DFT results

CuNi2Sb, (110) film, approximately 10 Å thick, with Zn on the outermost Cu sites
functional: DFT-HSE06
calculated band gap: 0.00 eV